Computed values

With RPBE//rev-vdW-DF2, we obtain for Al(C2H5)F2* → Al(C2H5)F* + F* on Al/Ni-terminated NiAl(110) (remark: this method puts whole depositions too far uphill) a reaction energy (each species adsorbed separately) of 0.62 eV.
With r²SCAN, we obtain for wurtzite AlN with Ca on 8.33% of the cation sites and Si on 8.33% of the cation sites ((0001) film at 0% biaxial strain, one quasi-random Al40Ca4Si4N48 cell) (remark: the same calculation in HSE06 missed its lab check) a theoretical band gap (counting any defect levels) of 3.6 eV.
Calculations on Heusler ScCu2In [Fm-3m] (r2SCAN structure) with r²SCAN yield a ballistic conductance per area (across the (001) plane) of 0.532 ×10¹⁵ S/m², a ballistic conductance per area (across the (110) plane) of 0.543 ×10¹⁵ S/m² and a ballistic conductance per area (across the (111) plane) of 0.580 ×10¹⁵ S/m².
With rev-vdW-DF2, we obtain for the reaction cyclo[C(CHCH2)CHCHCHCH]* → cyclo[C(CCH2)CHCHCHCH]* + H* on Ni-terminated δ-Ni2Si(100) (axes b < a < c) a C-H distance in the transition state (breaking bond) of 1.96 Å, a magnitude of the transition state's imaginary frequency (rigid slab) of 404 cm-1, a net Bader charge on the adsorbate in the transition state of -0.58 e and a zero-point correction to the forward barrier of -0.17 eV.
With PBE0-D3(BJ)/SMD//B3LYP-D4, we obtain for the aqueous cleavage of the Si-C bond of SiF3-CH2SiH3 (a cluster model of SiC or SiCO) by acid hydrolysis with H3O⁺ (3 further explicit waters, etchant at 1 mol/L, associative path) (remark: this method missed its lab check; probably too high, as the hydronium must stay beside the bond) a Gibbs energy of the reactant complex relative to the separated reactants (25 °C) of 37.3 kJ/mol, a Gibbs energy of the intermediate relative to the separated reactants (adduct, 25 °C) of 67.3 kJ/mol, a Gibbs energy of the second transition state relative to the separated reactants (Si-O forms, Si-C breaks and 3 H transfers, 25 °C) of 179.7 kJ/mol and a Gibbs energy of the product complex relative to the separated reactants (25 °C) of -20.2 kJ/mol.
Calculations on the dissociation of Mo(acac)2* into Mo(CH3C(O)CHC(CH2)O)(acac)* and H* on the Mo(321) surface (acac: acetylacetonate) with harmonic transition-state theory on r2SCAN+rVV10//rev-vdW-DF2 (remark: the same calculation in rev-vdW-DF2 missed its lab check on barriers) yield a log10 of the forward rate constant in s⁻¹ (200 °C) of 13.0, a log10 of the forward rate constant in s⁻¹ (300 °C) of 13.1, a log10 of the forward rate constant in s⁻¹ (400 °C) of 13.1 and a log10 of the backward rate constant in s⁻¹ (300 °C, per site at unit coverages) of 3.9.
Calculations on the recoil ejection of Cl from the surface of Cl-modified Si(100) (1.7 Cl atoms/nm² added to the clean p(2×2) buckled-dimer surface) (topmost Cl, bonded to 1 surface Si atom, initial velocity along the outward normal, 1.18 nm² supercell, T = 0 K) with r2SCAN molecular dynamics (remark: this method missed its lab check on differences between elements' cohesive energies) yield a threshold recoil energy of 5.02 eV and a ratio of the threshold recoil energy to the frozen-atom removal energy of 1.23.
Calculations on Ni6 cluster adsorbed on the bare TiN(111) surface with Ti termination (most stable configuration found, no reaction with the surface) with r2SCAN+rVV10 (remark: this method missed its lab check; the slab's magnetism may be an artefact) yield an energy per atom relative to the bulk metal of -0.01 eV, a binding energy per atom against free atoms (positive if bound) of 4.86 eV, an energy to split into adsorbed clusters of 4 and 2 atoms of 0.92 eV and an energy to split into adsorbed clusters of 3 and 3 atoms of 0.72 eV.